First-principles data

PBE run on antifluorite K2Se [Fm-3m], in the unit cell of K2S finished: electron effective mass = 0.32 m_e
rSCAN run on TiNiGe [F-43m], on the lattice of TiPtGe finished: electron effective mass = 1.07 m_e
PBEsol run on HfSiC2 [P3m1] finished: electron effective mass = 0.33 m_e
PBEsol run on BAlN2 [P3m1] finished: electron effective mass = 0.49 m_e
PBEsol run on wurtzite AlN [P6_3mc], -2% equibiaxial strain in (0001) finished: electron effective mass = 0.31 m_e
r2SCAN run on ScGaAlN3 [P3m1] finished: electron effective mass = 0.51 m_e
PBE run on BeZnS2 [P-4m2] (remark: doubtful) finished: electron effective mass = 0.43 m_e
r2SCAN run on ordered Ga0.25Al0.75Sb [I-42m] finished: electron effective mass = 0.16 m_e
LDA run on GaB2N2P [I-4m2], +1.2% equibiaxial strain in (001) finished: electron effective mass = 0.41 m_e
mBJ run on NaNCO [R3m], +0.5% biaxial strain in the (0001) plane finished: electron effective mass = 0.71 m_e
PBEsol run on 2H-SiC [P6_3mc] finished: electron effective mass = 0.35 m_e; vs measured: SiC (phase not stated): electron mass 0.6 m_e (mean value)
PBEsol run on B3 AlP, +1.6% [001] uniaxial strain finished: electron effective mass = 0.32 m_e
PBE run on K3AgCl4 [Pm-3m] finished: electron effective mass = 0.39 m_e
optB86b-vdW run on BeCdSSe [P3m1] finished: electron effective mass = 0.15 m_e
PBEsol+D3 run on In2AlN3 [I-4m2] finished: electron effective mass = 0.09 m_e
PBE run on cubic SrF2 [Fm-3m] finished: electron effective mass = 0.52 m_e
optB88-vdW run on YGaN2 [P-4m2] finished: electron effective mass = 0.21 m_e
rSCAN run on zinc-blende GaP [F-43m], -1.5% equibiaxial strain in (001) finished: electron effective mass = 0.31 m_e; vs measured: GaP (F-43m): electron mass 0.25 m_e (n-type, cyclotron mass, B along [100], pulsed-field cyclotron resonance)
RPBE run on rock-salt BaS [Fm-3m], +0.75% equibiaxial strain in (111) finished: electron effective mass = 0.47 m_e
PBEsol run on ordered Ga0.5Al0.5P [R3m], in the unit cell of GaAlAs2 finished: electron effective mass = 0.10 m_e
PBE run on w-BN [P63mc], +1.6% biaxial strain in the (11-20) plane, other dimensions held finished: electron effective mass = 0.41 m_e
PBEsol+SOC run on GaBPSb [P3m1] finished: electron effective mass = 0.37 m_e
PBEsol run on T2-MgAl2C2 [P-3m1] finished: electron effective mass = 0.36 m_e
LAK run on MgO [Fm-3m], -1.6% uniaxial strain along [001] finished: electron effective mass = 0.37 m_e